Simulation summary

| Crystal | Space group | System | Theory | E$_{vac}$ − E$_F$ [eV] |
|---|---|---|---|---|
| CaLaInGa | F-43m | (110) surface, 10.7 Å film | rVV10 | 3.42 |
| intermetallic Mg$_4$ZnGa (110) surface | P4/mmm | 11.5-Å-thick slab | r²SCAN | 3.88 |
| intermetallic Ba$_2$ZnAl$_2$ (010) surface | Immm | 6.8-Å-thick slab | HSE06 | 2.61 |
| calcium nickel copper silicide (Ca$_2$Ni$_3$CuSi$_2$) | P3m1 | (11-20) surface, 6.0-Å-thick slab | PBEsol | 3.88 |